Simulation summary

When the aqueous cleavage of the Si-O bond of Si(OPO(OH)2)(OSiH3)2-OSiH3 (a cluster model of SiO2) by H3PO4 (3 further explicit waters, etchant at 1 mol/L, associative path) is calculated with ωB97M-V/SMD//B3LYP-D4 (remark: this method missed its lab check), the reactant-complex free energy at 25 °C, referenced to the free reactants is -4.1 kJ/mol, the free-energy difference at 25 °C (first intermediate, an adduct, minus separated reactants) is 23.9 kJ/mol, the ΔG of the second intermediate vs. separated reactants (adduct, 25 °C) is 35.4 kJ/mol, the Gibbs free energy of the third intermediate (adduct) relative to the separated reactants at 25 °C is 27.1 kJ/mol, the Gibbs free energy change from the isolated reactants to transition state 3 (silicon–oxygen bond scission) at 25 °C is 36.6 kJ/mol and the ΔGPC relative to isolated reactants (T = 25 °C) is 3.7 kJ/mol. When N at the O position (N_O) in monoclinic Ga2O3 (3-fold Ga-coordinated O site, mean distance 1.91 Å, total magnetic moment 1 μB for q = +2 and 0 μB for q = +1, metastable configuration for q = +1) is calculated with HISS (remark: such values missed their lab check), the PL FWHM (0 K, electron capture, initial charge +2) is 0.52 eV. When t-HfO2:Lu (P42/nmc) with 12.5% Lu on the cation sublattice and 3.12% charge-compensating V_O on the O sublattice (unstressed, disorder represented by a single Hf28Lu4O62 quasirandom cell) is calculated with DFT (PBEsol) (remark: the same calculation in r2SCAN+rVV10 missed its lab check), the relative energy (polar Pca2_1 phase = 0) is 4.0 meV per formula unit. We ran r²SCAN with semicore states on a Zn atom (bonded to 4 O at 1.89 to 2.32 Å) in amorphous oxide with a metal composition of In:Ga:Zn = 1:3:6 (quenched structure 2, no defects) (remark: such values missed their lab check; a learned potential made the glass) and found that its ⁶⁷Zn NQCC (C_Q) is 35.9 MHz. We ran r2SCAN meta-GGA on Bi at the Σ5 (210)[001] symmetric tilt grain boundary in fcc Al (substituting for Al 2.9 Å from the boundary plane, one solute atom per 0.89 nm²) (remark: this method missed its lab check) and found that its solute segregation energy, referenced to a substitutional site in bulk Al (negative values favour segregation) is -0.32 eV. When Re at the Si position (Re_Si) in beta-Si3N4 (charge -1, atom: N with 2 Si at 1.66 to 1.67 Å and 1 Re at 1.99 Å, 2.0 Å from the defect) is calculated with r2SCAN meta-GGA, the net Bader charge on N in the ground state is -2.08 e and the Δq_Bader(N) relative to the pristine bulk is 0.23 e. When an O atom (bonded to 2 In and 1 Zn at 1.79 to 2.12 Å) in amorphous InGaZnO4 with a low mass density of 5.53 g cm⁻³ (quenched structure 3, no defects) is calculated with HSE06 on r²SCAN geometries (remark: such values missed their lab check; a learned potential made the glass), the ¹⁷O NMR quadrupolar coupling parameter C_Q is 5.06 MHz. When gaseous Ta(O)H (name: hydridooxotantalum) is calculated with ωB97M-V//ωB97X-D3(BJ) (remark: a ground state's spin is unsure), the contribution of tantalum 5d atomic orbitals to the molecular orbital that loses an electron on vertical ionization is 95 %, the residual weight of the vertically ionized orbital after projecting out the occupied free-atom shells is 4 % and the root-mean-square radius of the orbital emptied on vertical ionisation is 1.3 Å. When Mg at the Zr position (Mg_Zr) in monoclinic ZrO2 is calculated with r²SCAN with HSE06 band edges (remark: the host's gap may be too narrow; the carriers probably lie mostly on the host's atoms), the (0/2−) transition level above the valence band is 1.26 eV and the (0/2−) transition level below the conduction band is 3.95 eV. We ran r2SCAN meta-GGA on In-site-doped InGaZnO4 (R3m, W/(W + In) = 6.25 at.%, N_W = 7.7×10²⁰ cm⁻³) (crystal with Ga and Zn in separate layers, periodic array of neutral dopants, at the undoped r2SCAN lattice, site symmetry 3m, no spin-orbit coupling) (remark: not checked against measurements; one dopant per cell can't show mixed charge states; dopant states pin the Fermi level, so the carrier count is an estimate) and found that its free-electron count per dopant is 0.54. We ran ωB97M-V//r²SCAN+rVV10 on the reaction C2H4(g) → C2H4* (addition to dangling bonds; one C atom bonds to the bare site) at a bare Si atom on otherwise H-covered (0001) surface of 4H-SiC (H adsorbed on a neighbouring Si atom, 0.98 nm² slab cell) (remark: not checked against measurements) and found that its adsorption energy before reaction (negative if bound) is -0.23 eV and its energy of the product relative to the separated reactants is -1.10 eV. We ran rev-vdW-DF2 on CH3C(CH3)CHC(CH3)CH3 on Ru(0001) (remark: some starts fell apart, so it may be short-lived) and found that its Bader net charge Q_ads is -0.33 e, its ΔΦ upon adsorption (1 adsorbate per 1.02 nm²) is -1.08 eV and its highest harmonic vibrational frequency of the adsorbate is 3012 cm-1. We ran detailed balance with unit sticking on r²SCAN+rVV10//rev-vdW-DF2 on AlCpCl2 adsorbed on Al-terminated γ-TiAl(110) (remark: the same calculation in rev-vdW-DF2 missed its lab check on binding energies; the slab's lower magnetic state isn't used) and found that its log10 of the desorption rate constant in s⁻¹ at 200 °C is -3.4, its log10 of the desorption rate constant in s⁻¹ at 300 °C is 0.2 and its log10 of the desorption rate constant in s⁻¹ at 400 °C is 2.7. When an In atom (neighbours O at 2.04, 2.05, 2.16, 2.33, 2.40 and 2.56 Å; nearest metal Ga at 2.96 Å; 2.49 Å from the defect) at interstitial H (charge 0; as H on metal; nearest metals Zn at 1.7 Å, In at 2.3 Å, In at 2.5 Å, In at 3.1 Å and Zn at 3.2 Å) in amorphous oxide with a metal composition of In:Ga:Zn = 5:1:6 is calculated with HSE06 on r²SCAN geometries (remark: a learned potential made the glass; the structure isn't a minimum in HSE06; this method's Ga and In couplings were 30 to 70% too small in two measured radicals; the isotropic part lacks core polarization; this form is never the stable one in HSE06), the A_iso(¹¹⁵In) is -82.4 MHz, the weakest principal hyperfine coupling to the indium-115 nucleus is -81.0 MHz, the second-strongest principal hyperfine coupling to the indium-115 nucleus is -82.4 MHz and the largest-magnitude principal value of the ¹¹⁵In hyperfine tensor is -83.9 MHz. When a Ga dangling bond (backed by two Sb and one O) near the interface of Al2O3 on Ga-terminated GaSb(001) (0.2 Å into the GaSb from interface 1, the upper cation-terminated (001) face of GaSb against Al2O3, total charge 0, reaction: Ga• + H2 → Ga-H + H) is calculated with HSE06 + transition-state theory with a kT/h prefactor (remark: one path at one site in one model; the released atom ends up bonded, not free; not checked against measurements), the log10 kf (kf in s⁻¹, ZPE-corrected) at 125 °C is -2.9 and the log10 kf (kf in s⁻¹, ZPE-corrected) at 400 °C is 3.8. When the reaction Al(acac)(CH3)* → Al(acac)* + CH3* on Mo(321) (acac: acetylacetonate) is calculated with r²SCAN+rVV10//rev-vdW-DF2 (remark: this method puts whole depositions too far uphill), the ΔrE for separately adsorbed species is -0.64 eV.